Relaxed structures from a DFT study of these cases:
- an O vacancy with added H and F near the interface of nitrided SiO2 on the polar faces of 4H-SiC
- an O vacancy near the interface of nitrided SiO2 on the polar faces of 4H-SiC

They can include metastable forms and reference structures, such as a clean host or a free molecule. Learned potentials proposed many of the starting structures, and made any amorphous part.

A periodic cell (C83FH4N13O61Si122), relaxed in r2SCAN:
284
Lattice="11.0972 0 0 -0.4268 11.089 0 -0.4669 -0.38 26.8402" pbc="T T T"
C 7.985 0.689 0.535
C 2.026 2.043 0.702
C 6.339 6.498 0.744
C 3.286 7.272 0.683
C 0.21 7.931 0.677
C 10.131 2.923 0.786
N 5.003 1.358 0.91
C 1.215 5.041 0.852
N 8.376 8.768 0.873
N 5.405 9.548 0.852
N 2.449 10.23 0.929
N 10.543 10.952 0.884
N 7.093 3.589 0.959
N 4.192 4.266 0.958
N 9.251 5.805 0.993
Si 7.104 9.989 1.239
Si 1.576 0.305 1.346
Si 9.73 1.117 1.295
Si 6.678 1.884 1.341
Si 3.757 2.57 1.349
Si 5.027 7.836 1.269
Si 1.994 8.532 1.325
Si 10.047 9.27 1.284
Si 4.138 10.738 1.348
Si 0.765 3.315 1.415
Si 8.776 4.117 1.418
Si 5.841 4.758 1.423
Si 2.944 5.497 1.412
Si 8.049 7.058 1.389
Si -0.158 6.232 1.454
C 1.578 0.357 3.236
C 9.685 1.112 3.198
C 6.708 1.835 3.229
C 3.712 2.571 3.243
C 4.993 7.754 3.185
C 1.992 8.476 3.221
C 10.127 9.216 3.198
C 7.129 10.006 3.169
C 4.141 10.711 3.235
C 0.746 3.314 3.28
C 8.831 4.067 3.284
C 5.854 4.808 3.288
C 2.881 5.545 3.279
C -0.12 6.267 3.305
C 7.98 7.036 3.264
Si 6.7 8.275 3.847
Si 8.838 10.463 3.829
Si 6.276 0.115 3.861
Si 3.287 0.849 3.877
Si 0.301 1.583 3.869
Si 8.407 2.331 3.871
Si 5.424 3.068 3.883
Si 2.455 3.809 3.897
Si 10.547 4.54 3.908
Si 7.556 5.308 3.905
Si 4.58 6.044 3.889
Si 1.589 6.765 3.898
Si 9.69 7.516 3.894
Si 3.709 8.984 3.852
Si 0.722 9.718 3.863
C 8.837 10.45 5.734
C 6.275 0.106 5.76
C 3.291 0.851 5.773
C 0.303 1.585 5.76
C 8.412 2.324 5.761
C 5.43 3.069 5.771
C 2.452 3.814 5.777
C 10.549 4.545 5.785
C 7.557 5.3 5.784
C 4.574 6.044 5.774
C 1.583 6.767 5.791
C 9.689 7.51 5.783
C 6.697 8.254 5.759
C 3.708 8.978 5.761
C 0.727 9.715 5.764
Si 1.583 0.351 6.386
Si 9.691 1.08 6.365
Si 6.705 1.828 6.385
Si 3.726 2.579 6.397
Si 0.743 3.315 6.385
Si 8.833 4.058 6.383
Si 5.845 4.806 6.392
Si 2.873 5.541 6.404
Si -0.132 6.276 6.407
Si 7.981 7.02 6.41
Si 4.994 7.76 6.404
Si 2.004 8.489 6.413
Si 10.118 9.23 6.399
Si 7.131 9.97 6.389
Si 4.14 10.703 6.394
C 9.694 1.067 8.238
C 1.589 0.349 8.271
C 6.7 1.824 8.266
C 3.729 2.584 8.281
C 0.747 3.319 8.258
C 8.824 4.051 8.252
C 5.838 4.808 8.271
C 2.874 5.541 8.287
C -0.14 6.275 8.292
C 7.988 7.009 8.31
C 4.994 7.754 8.298
C 2 8.486 8.314
C 10.121 9.227 8.295
C 7.132 9.964 8.287
C 4.138 10.699 8.291
Si 10.114 2.8 8.81
Si 7.991 0.605 8.903
Si 4.991 1.339 8.911
Si 2.028 2.068 8.889
Si 7.105 3.563 8.867
Si 4.146 4.311 8.935
Si 1.162 5.069 8.893
Si 9.264 5.752 8.942
Si 6.275 6.522 8.931
Si 3.287 7.258 8.945
Si 8.417 8.739 8.935
Si 5.423 9.473 8.93
Si 2.428 10.211 8.942
Si -0.538 10.952 8.912
Si 0.287 7.987 8.956
C 10.125 2.774 10.633
C 7.069 3.555 10.721
C -0.091 -0.138 10.815
C 7.998 0.619 10.807
C 4.974 1.336 10.804
C 2.033 2.073 10.768
C 1.165 5.085 10.763
C 6.284 6.525 10.833
C 8.424 8.739 10.835
C 5.422 9.469 10.832
C 4.153 4.322 10.85
C 9.258 5.704 10.881
C 3.282 7.256 10.852
C 0.27 7.972 10.874
C 2.422 10.208 10.855
Si 0.708 3.331 11.193
Si 8.8 3.878 11.347
Si 9.746 1.112 11.39
Si 6.672 1.852 11.386
Si 7.133 9.982 11.435
Si 4.139 10.706 11.447
Si 1.597 0.383 11.493
Si 3.712 2.594 11.451
Si 5.882 4.806 11.464
Si 2.849 5.531 11.487
Si -0.134 6.224 11.533
Si 8.004 6.995 11.456
Si 4.992 7.736 11.476
Si 1.982 8.475 11.484
Si 10.126 9.257 11.478
C 0.661 3.38 12.937
C 9.759 1.219 13.307
C 6.717 1.926 13.275
C 8.038 7.038 13.322
C 7.135 10.023 13.322
C 4.165 10.728 13.337
C 3.715 2.627 13.357
Si 8.5 2.618 13.4
C 5.96 4.839 13.399
C 2.843 5.512 13.431
C 4.982 7.724 13.392
C 1.985 8.494 13.371
C 10.124 9.352 13.39
C 1.617 0.434 13.485
C -0.128 6.254 13.503
Si 6.301 0.194 13.911
Si 0.388 1.854 13.919
Si 2.24 3.744 13.887
Si 6.712 8.266 13.938
Si 3.708 8.994 13.922
Si 8.806 10.625 13.932
Si 3.364 0.906 13.996
Si 5.46 3.145 13.985
Si 4.577 5.968 14.049
Si 9.69 7.629 13.996
Si 7.653 5.388 14.143
Si 1.579 6.746 14.094
Si 0.743 9.767 14.063
Si -0.317 4.407 14.163
C 8.945 4.017 14.491
C 0.905 3.3 15.265
H 6.677 8.273 15.399
O 3.676 1.018 15.619
H 8.86 3.821 15.565
O 3.519 8.93 15.55
O 8.568 10.858 15.561
N 6.286 0.371 15.658
O 4.572 5.675 15.691
O 7.65 5.872 15.719
N 9.474 7.933 15.704
N 5.465 3.118 15.758
N 0.787 9.477 15.817
N 1.61 6.823 15.878
Si 5.104 1.484 16.29
H 1.003 3.238 16.349
Si 2.161 8.454 16.304
Si 7.667 -0.145 16.502
Si 8.873 6.555 16.535
Si 5.055 4.517 16.745
O 10.229 5.592 16.705
Si -0.583 8.89 16.706
F 7.048 9.498 17.118
Si 0.543 6.325 17.176
O 0.024 7.776 17.733
O 7.799 0.841 17.767
O 3.946 3.925 17.815
O 6.114 5.22 17.772
O 2.624 8.432 17.834
O 9.83 9.844 17.815
O 4.927 1.512 17.905
O 8.194 6.951 17.921
O 1.085 5.69 18.59
Si 6.827 6.412 18.609
Si 4.025 2.592 18.748
O 5.839 7.678 18.811
O 0.237 0.796 18.923
O 2.537 2.016 18.975
Si 10.004 10.57 19.245
Si 7.577 0.419 19.324
O 1.989 10.447 19.299
Si 2.428 8.89 19.36
O 5.971 10.393 19.477
Si 1.717 0.792 19.591
O 8.972 -0.216 19.792
Si 5.469 8.875 19.84
O 7.396 5.811 19.993
Si 0.645 6.405 20.023
O 7.423 1.801 20.137
O 10.108 6.255 20.128
O 1.391 7.865 20.084
O 3.873 8.864 20.074
O 4.658 2.807 20.21
O -0.389 9.871 20.567
Si 8.785 5.556 20.784
O 8.931 3.932 20.918
O 1.481 0.872 21.207
O 6.164 8.446 21.229
Si 7.917 2.745 21.369
O 1.174 5.67 21.373
Si 5.13 2.622 21.742
Si 0.221 10.702 21.845
O 6.539 3.404 21.934
O 5.447 1.082 22.163
O 8.575 6.198 22.241
O 7.615 10.411 22.167
O 8.637 1.841 22.506
Si 6.605 9.219 22.56
O 3.962 3.114 22.73
O 10.535 0.086 22.784
O 1.253 9.897 22.802
Si 8.971 0.335 23.005
Si 1.281 5.787 22.979
O 5.329 9.842 23.319
O 2.337 6.922 23.432
O 1.818 4.373 23.522
Si 7.724 6.628 23.521
O 7.336 8.183 23.518
Si 5.274 0.267 23.553
O 6.395 5.712 23.657
O -0.11 6.128 23.718
O 3.708 0.237 23.86
Si 3.168 3.66 24.017
Si 2.037 10.353 24.154
O 8.604 0.016 24.567
O 4.585 7.311 24.681
O 6.122 0.916 24.793
O 4.189 4.674 24.755
Si 5.288 5.854 24.815
O 8.63 6.515 24.834
Si 2.988 7.518 24.778
O 2.583 9.057 24.922
O 1.504 0.12 25.122
O 2.633 2.534 25.05
Si 10.128 6.04 25.088
O -0.06 2.141 25.193
O 8.267 2.374 25.342
O 9.998 4.456 25.448
Si 7.591 0.876 25.512
Si 1.419 1.643 25.669
Si 9.737 2.902 25.811
O 2.524 6.692 26.105
O -0.277 7.133 26.107
O 6.12 5.843 26.194
H 0.793 4.666 26.602

A periodic cell (C83FH4N13O61Si122, charge +2), relaxed in r2SCAN:
284
Lattice="11.0972 0 0 -0.4268 11.089 0 -0.4669 -0.38 26.8402" pbc="T T T"
C 7.988 0.699 0.542
C 2.03 2.056 0.709
C 6.345 6.511 0.747
C 3.289 7.285 0.685
C 0.212 7.944 0.676
C 10.134 2.935 0.792
N 5.008 1.376 0.921
C 1.219 5.054 0.862
N 8.377 8.783 0.883
N 5.408 9.565 0.862
N 2.451 10.248 0.939
N 10.546 10.968 0.895
N 7.098 3.605 0.97
N 4.197 4.281 0.971
N 9.254 5.82 1.004
Si 7.106 10.006 1.24
Si 1.579 0.323 1.348
Si 9.731 1.133 1.298
Si 6.684 1.9 1.34
Si 5.03 7.849 1.263
Si 1.996 8.548 1.318
Si 10.049 9.285 1.281
Si 4.141 10.756 1.347
Si 3.759 2.586 1.35
Si 0.767 3.328 1.416
Si 8.781 4.132 1.419
Si 5.845 4.774 1.426
Si 2.948 5.512 1.415
Si 8.053 7.072 1.391
Si -0.155 6.245 1.454
C 1.579 0.378 3.247
C 9.686 1.132 3.211
C 6.711 1.856 3.24
C 4.995 7.77 3.189
C 1.993 8.495 3.224
C 10.128 9.237 3.207
C 7.131 10.027 3.179
C 4.143 10.732 3.243
C 3.713 2.59 3.256
C 0.747 3.331 3.292
C 8.835 4.085 3.295
C 5.858 4.825 3.301
C 2.883 5.561 3.291
C -0.117 6.284 3.313
C 7.983 7.054 3.275
Si 6.701 8.296 3.84
Si 3.712 9.004 3.843
Si 8.839 10.487 3.831
Si 6.278 0.138 3.86
Si 3.287 0.868 3.878
Si 0.301 1.603 3.875
Si 8.409 2.351 3.876
Si 5.425 3.086 3.887
Si 2.454 3.827 3.902
Si 10.549 4.558 3.911
Si 7.56 5.325 3.908
Si 4.583 6.061 3.89
Si 1.593 6.784 3.892
Si 9.694 7.536 3.891
Si 0.724 9.739 3.859
C 6.276 0.136 5.77
C 3.289 0.873 5.784
C 0.3 1.609 5.781
C 8.413 2.35 5.781
C 5.427 3.09 5.788
C 2.445 3.833 5.8
C 10.551 4.567 5.805
C 7.561 5.32 5.801
C 4.576 6.061 5.79
C 1.588 6.79 5.792
C 9.693 7.535 5.79
C 6.695 8.282 5.759
C 3.712 9.003 5.76
C 0.729 9.742 5.77
C 8.837 10.485 5.752
Si 1.583 0.376 6.389
Si 9.69 1.115 6.384
Si 6.706 1.856 6.391
Si 3.721 2.597 6.402
Si 0.736 3.334 6.399
Si 8.837 4.078 6.395
Si 5.85 4.822 6.396
Si 2.87 5.562 6.402
Si -0.121 6.301 6.396
Si 7.978 7.051 6.39
Si 4.994 7.784 6.391
Si 2.01 8.515 6.393
Si 10.118 9.261 6.387
Si 7.128 10 6.381
Si 4.143 10.728 6.385
C 1.585 0.379 8.295
C 9.692 1.118 8.289
C 6.705 1.86 8.293
C 3.721 2.601 8.306
C 0.735 3.338 8.305
C 8.834 4.082 8.293
C 5.844 4.822 8.295
C 2.865 5.56 8.304
C -0.124 6.305 8.297
C 7.978 7.051 8.294
C 4.989 7.779 8.294
C 2.007 8.515 8.302
C 10.118 9.267 8.293
C 7.127 10 8.289
C 4.141 10.727 8.293
Si -0.12 -0.102 8.917
Si 7.985 0.632 8.914
Si 5 1.362 8.911
Si 2.018 2.096 8.909
Si 10.114 2.844 8.887
Si 7.12 3.59 8.9
Si 4.144 4.33 8.925
Si 1.158 5.075 8.905
Si 9.262 5.816 8.893
Si 6.268 6.549 8.912
Si 3.285 7.282 8.927
Si 0.294 8.035 8.912
Si 8.41 8.778 8.91
Si 5.42 9.496 8.918
Si 2.435 10.236 8.922
C -0.114 -0.087 10.837
C 7.989 0.639 10.831
C 5.001 1.359 10.814
C 2.024 2.091 10.831
C 10.117 2.852 10.794
C 7.114 3.594 10.805
C 4.143 4.333 10.843
C 1.151 5.076 10.829
C 9.262 5.819 10.8
C 6.267 6.549 10.818
C 3.272 7.273 10.845
C 0.281 8.048 10.832
C 8.411 8.789 10.814
C 5.413 9.485 10.829
C 2.432 10.226 10.837
Si 0.74 3.327 11.325
Si 8.82 4.085 11.35
Si 9.698 1.137 11.433
Si 6.699 1.87 11.431
Si 3.739 2.598 11.425
Si -0.134 6.33 11.402
Si 7.975 7.064 11.399
Si 7.114 10 11.435
Si 4.143 10.723 11.436
Si 1.599 0.362 11.467
Si 5.855 4.834 11.453
Si 2.859 5.554 11.47
Si 4.979 7.756 11.465
Si 1.989 8.502 11.462
Si 10.104 9.294 11.456
C 0.656 3.416 13.248
C 6.694 1.882 13.316
C 3.742 2.592 13.318
C 8.799 4.095 13.271
C 7.978 7.079 13.263
C 7.097 10.009 13.331
C 4.138 10.714 13.325
C 1.623 0.365 13.433
C 9.708 1.172 13.369
C 5.881 4.843 13.377
C 2.836 5.526 13.427
C -0.157 6.372 13.395
C 4.95 7.728 13.388
C 1.966 8.479 13.35
C 10.092 9.347 13.373
Si 10.466 4.658 13.559
Si 6.254 0.156 13.937
Si 0.347 1.611 13.881
Si 2.443 3.766 13.862
Si 7.598 5.384 13.901
Si 9.617 7.654 13.948
Si 6.671 8.259 13.933
Si 3.68 8.992 13.917
Si 3.356 0.878 13.993
Si 8.39 2.385 13.952
Si 5.458 3.132 13.993
Si 8.765 10.554 13.96
Si 4.564 5.987 14.064
Si 1.573 6.756 14.084
Si 0.713 9.709 14.059
C 1.057 3.015 14.883
H 8.416 2.478 15.428
H 6.683 8.166 15.397
O 7.965 5.445 15.498
O 3.482 8.956 15.538
O 3.648 1.003 15.605
H 0.463 3.575 15.61
O 8.537 10.769 15.578
N 6.254 0.333 15.673
N 5.419 3.092 15.741
O 4.551 5.657 15.689
N 9.479 7.789 15.655
N 1.639 6.801 15.844
N 0.728 9.42 15.799
Si 5.078 1.457 16.302
Si 2.138 8.451 16.299
Si 8.997 6.309 16.411
Si 7.631 -0.203 16.531
O 10.403 5.418 16.566
Si 5.038 4.485 16.745
Si -0.634 8.781 16.7
F 6.993 9.425 17.087
Si 0.619 6.248 17.167
O 6.156 5.169 17.692
O -0.007 7.655 17.693
O 7.792 0.781 17.78
O 3.937 3.907 17.817
O 8.265 6.709 17.756
O 2.573 8.43 17.821
O 9.774 9.71 17.819
O 4.914 1.499 17.906
O 1.149 5.64 18.582
Si 6.908 6.319 18.554
O 0.324 0.639 18.812
Si 4.02 2.578 18.773
O 5.989 7.63 18.763
O 2.541 1.98 18.983
Si 10.034 10.482 19.228
Si 7.609 0.379 19.355
Si 2.479 8.841 19.378
O 2.113 10.414 19.397
O 6.024 10.326 19.481
Si 1.748 0.73 19.592
O 9.031 -0.216 19.789
Si 5.553 8.79 19.818
O 7.47 5.735 19.933
Si 0.69 6.351 20.031
O 3.953 8.714 19.999
O 7.443 1.767 20.147
O 10.155 6.192 20.11
O 1.422 7.817 20.066
O 4.672 2.812 20.214
O -0.359 9.8 20.55
Si 8.83 5.507 20.787
O 8.971 3.887 20.943
O 1.416 0.855 21.182
O 6.215 8.373 21.221
Si 7.94 2.711 21.386
O 1.217 5.632 21.382
Si 5.147 2.618 21.754
Si 0.216 10.655 21.839
O 6.565 3.386 21.931
O 5.452 1.072 22.153
O 8.576 6.194 22.213
O 7.596 10.395 22.152
O 8.655 1.805 22.52
Si 6.606 9.186 22.55
O 3.983 3.117 22.738
O 10.524 0.005 22.778
O 1.275 9.886 22.792
Si 8.969 0.292 23.009
Si 1.307 5.77 22.993
O 5.309 9.811 23.271
O 2.358 6.914 23.434
Si 5.279 0.242 23.536
Si 7.736 6.618 23.509
O 7.347 8.175 23.524
O 1.837 4.363 23.552
O 6.406 5.705 23.657
O -0.092 6.119 23.716
O 3.715 0.229 23.856
Si 3.193 3.652 24.035
Si 2.045 10.347 24.153
O 8.609 -0.017 24.573
O 4.598 7.307 24.699
O 6.134 0.877 24.78
O 4.212 4.666 24.776
Si 5.306 5.851 24.821
O 8.645 6.503 24.818
Si 3.001 7.516 24.782
O 2.588 9.052 24.929
O 1.511 0.116 25.122
O 2.658 2.522 25.065
Si 10.142 6.037 25.084
O -0.05 2.139 25.199
O 8.278 2.357 25.342
Si 7.599 0.861 25.504
O 10.007 4.456 25.459
Si 1.43 1.641 25.667
Si 9.743 2.9 25.807
O 2.527 6.693 26.111
O -0.277 7.135 26.111
O 6.142 5.848 26.202
H 0.797 4.677 26.612

A periodic cell (C83FH4N13O61Si122, charge +2), relaxed in r2SCAN:
284
Lattice="11.0972 0 0 -0.4268 11.089 0 -0.4669 -0.38 26.8402" pbc="T T T"
C 7.989 0.698 0.539
C 2.03 2.054 0.709
C 6.346 6.509 0.747
C 3.289 7.284 0.687
C 0.212 7.942 0.68
C 10.134 2.934 0.792
N 5.008 1.373 0.921
C 1.219 5.052 0.862
N 8.378 8.781 0.883
N 5.408 9.562 0.862
N 2.452 10.245 0.939
N 10.546 10.966 0.895
N 7.099 3.603 0.97
N 4.197 4.279 0.971
N 9.255 5.817 1.004
Si 7.107 10.004 1.238
Si 1.579 0.32 1.348
Si 9.732 1.131 1.296
Si 6.684 1.897 1.339
Si 3.759 2.583 1.35
Si 5.031 7.847 1.263
Si 1.996 8.546 1.32
Si 10.05 9.283 1.283
Si 4.141 10.753 1.347
Si 0.768 3.325 1.417
Si 8.782 4.129 1.419
Si 5.846 4.772 1.425
Si 2.948 5.51 1.416
Si 8.053 7.07 1.391
Si -0.154 6.243 1.456
C 1.579 0.375 3.247
C 9.686 1.129 3.211
C 6.711 1.852 3.239
C 4.995 7.767 3.19
C 1.993 8.493 3.226
C 10.128 9.234 3.208
C 7.132 10.024 3.178
C 4.143 10.729 3.243
C 3.713 2.587 3.256
C 0.747 3.328 3.292
C 8.835 4.082 3.295
C 5.858 4.822 3.3
C 2.883 5.558 3.291
C -0.117 6.281 3.314
C 7.984 7.051 3.274
Si 6.701 8.292 3.84
Si 3.712 9.001 3.844
Si 8.84 10.483 3.832
Si 6.278 0.134 3.859
Si 3.287 0.865 3.877
Si 0.301 1.6 3.874
Si 8.409 2.347 3.875
Si 5.425 3.083 3.885
Si 2.454 3.823 3.902
Si 10.549 4.555 3.911
Si 7.561 5.321 3.907
Si 4.583 6.058 3.89
Si 1.593 6.781 3.894
Si 9.694 7.532 3.892
Si 0.724 9.736 3.86
C 6.275 0.131 5.769
C 3.289 0.869 5.784
C 0.3 1.605 5.781
C 8.413 2.345 5.78
C 5.426 3.086 5.786
C 2.445 3.829 5.8
C 10.551 4.563 5.804
C 7.561 5.315 5.8
C 4.576 6.057 5.789
C 1.588 6.787 5.795
C 9.694 7.53 5.791
C 6.696 8.276 5.757
C 3.711 8.998 5.762
C 0.728 9.738 5.772
C 8.838 10.478 5.752
Si 1.583 0.372 6.388
Si 9.69 1.109 6.383
Si 6.705 1.852 6.387
Si 3.721 2.592 6.399
Si 0.735 3.33 6.398
Si 8.837 4.074 6.395
Si 5.852 4.818 6.394
Si 2.87 5.558 6.401
Si -0.122 6.296 6.398
Si 7.98 7.045 6.392
Si 4.996 7.78 6.389
Si 2.008 8.512 6.397
Si 10.119 9.255 6.39
Si 7.128 9.992 6.379
Si 4.141 10.722 6.385
C 1.584 0.374 8.295
C 9.691 1.109 8.286
C 6.703 1.855 8.287
C 3.72 2.596 8.305
C 0.734 3.333 8.303
C 8.834 4.077 8.29
C 5.848 4.818 8.292
C 2.865 5.556 8.306
C -0.124 6.298 8.298
C 7.981 7.043 8.296
C 4.992 7.774 8.293
C 2.003 8.513 8.309
C 10.12 9.257 8.297
C 7.126 9.989 8.285
C 4.137 10.721 8.297
Si -0.118 -0.112 8.917
Si 7.979 0.622 8.902
Si 5 1.355 8.903
Si 2.014 2.091 8.906
Si 10.111 2.838 8.883
Si 7.124 3.583 8.901
Si 4.149 4.327 8.914
Si 1.154 5.07 8.906
Si 9.266 5.807 8.905
Si 6.273 6.544 8.912
Si 3.288 7.285 8.918
Si 0.292 8.02 8.929
Si 8.412 8.77 8.912
Si 5.42 9.491 8.917
Si 2.429 10.234 8.931
C -0.112 -0.102 10.836
C 7.975 0.625 10.806
C 5.003 1.348 10.812
C 2.016 2.093 10.831
C 10.106 2.837 10.783
C 7.123 3.585 10.8
C 4.152 4.331 10.836
C 1.152 5.068 10.83
C 9.27 5.805 10.81
C 6.275 6.544 10.819
C 3.279 7.288 10.835
C 8.414 8.781 10.816
C 5.41 9.481 10.828
C 0.28 8.017 10.853
C 2.421 10.228 10.858
Si 0.706 3.326 11.323
Si 9.68 1.115 11.399
Si 6.706 1.865 11.423
Si 3.745 2.586 11.386
Si 8.831 4.077 11.379
Si 5.875 4.826 11.448
Si 2.866 5.575 11.412
Si 7.99 7.052 11.405
Si 7.114 9.99 11.429
Si 4.138 10.714 11.444
Si 1.586 0.372 11.487
Si -0.138 6.293 11.47
Si 4.991 7.754 11.464
Si 1.98 8.497 11.474
Si 10.112 9.276 11.463
C 0.829 3.345 13.236
C 9.677 1.138 13.29
C 6.702 1.866 13.306
C 3.793 2.587 13.332
C 8.845 4.061 13.26
C 8.004 7.064 13.27
C 7.099 9.996 13.325
C 4.132 10.711 13.335
C 5.919 4.837 13.371
C 2.885 5.576 13.393
C -0.141 6.28 13.448
C 4.972 7.731 13.386
C 1.97 8.472 13.363
C 10.109 9.322 13.381
C 1.601 0.388 13.512
Si 2.542 3.834 13.546
Si 6.259 0.148 13.935
Si 0.252 1.616 13.868
Si 8.4 2.365 13.929
Si 10.511 4.522 13.861
Si 7.655 5.355 13.896
Si 6.696 8.248 13.933
Si 3.687 8.981 13.925
Si 8.77 10.534 13.939
Si 3.353 0.875 14.012
Si 5.509 3.131 13.996
Si 9.651 7.616 13.967
Si 4.615 5.995 14.053
Si 1.565 6.747 14.1
Si 0.72 9.704 14.085
C 0.25 3.19 14.857
H 8.436 2.417 15.405
H 6.699 8.16 15.397
O 8.005 5.435 15.5
O 3.496 8.942 15.547
O 3.66 1.037 15.616
H 1.015 3.406 15.61
O 8.549 10.777 15.556
N 6.262 0.328 15.671
N 5.458 3.096 15.741
O 4.568 5.657 15.672
N 9.494 7.794 15.673
N 0.75 9.411 15.819
N 1.652 6.783 15.862
Si 5.107 1.465 16.305
Si 2.157 8.432 16.317
Si 8.995 6.326 16.438
Si 7.651 -0.199 16.52
Si 5.052 4.49 16.736
O 10.387 5.448 16.65
Si -0.619 8.786 16.714
F 7.016 9.431 17.081
Si 0.622 6.259 17.198
O 6.15 5.18 17.697
O 0.027 7.683 17.718
O 7.804 0.789 17.768
O 3.937 3.904 17.79
O 8.229 6.757 17.753
O 2.612 8.402 17.835
O 9.779 9.726 17.819
O 4.936 1.509 17.908
O 1.167 5.651 18.607
Si 6.888 6.343 18.559
O 0.31 0.665 18.818
Si 4.023 2.583 18.761
O 5.95 7.641 18.766
O 2.545 1.979 18.953
Si 10.03 10.499 19.228
Si 7.607 0.391 19.343
Si 2.48 8.846 19.382
O 2.092 10.414 19.35
O 6.019 10.343 19.468
Si 1.747 0.736 19.574
O 9.023 -0.209 19.786
Si 5.542 8.812 19.822
O 7.465 5.763 19.934
Si 0.693 6.363 20.047
O 3.946 8.755 20.031
O 7.438 1.78 20.134
O 10.156 6.208 20.113
O 1.426 7.83 20.085
O 4.657 2.825 20.21
O -0.359 9.818 20.55
Si 8.826 5.522 20.783
O 8.962 3.902 20.929
O 1.444 0.857 21.17
O 6.228 8.391 21.212
Si 7.933 2.724 21.374
O 1.214 5.637 21.394
Si 5.139 2.629 21.748
Si 0.224 10.672 21.834
O 6.556 3.4 21.917
O 5.449 1.084 22.148
O 8.577 6.198 22.215
O 7.612 10.403 22.151
O 8.644 1.821 22.512
Si 6.617 9.198 22.546
O 3.977 3.128 22.736
O 10.534 0.046 22.766
O 1.272 9.895 22.792
Si 8.976 0.312 23.003
Si 1.305 5.775 23.004
O 5.316 9.822 23.262
O 2.359 6.918 23.439
Si 5.281 0.25 23.53
Si 7.735 6.625 23.509
O 7.348 8.181 23.522
O 1.832 4.368 23.564
O 6.405 5.712 23.656
O -0.094 6.127 23.721
O 3.718 0.233 23.852
Si 3.191 3.657 24.038
Si 2.047 10.352 24.151
O 8.618 -0.002 24.567
O 4.599 7.312 24.705
O 6.137 0.883 24.775
O 4.212 4.671 24.777
Si 5.306 5.855 24.822
O 8.642 6.508 24.821
Si 3.002 7.521 24.785
O 2.59 9.058 24.927
O 1.513 0.12 25.122
O 2.661 2.524 25.067
Si 10.138 6.041 25.087
O -0.048 2.144 25.2
O 8.277 2.364 25.343
Si 7.601 0.866 25.501
O 10.006 4.46 25.46
Si 1.431 1.644 25.668
Si 9.744 2.903 25.808
O 2.525 6.698 26.113
O -0.279 7.137 26.114
O 6.143 5.848 26.203
H 0.796 4.676 26.612
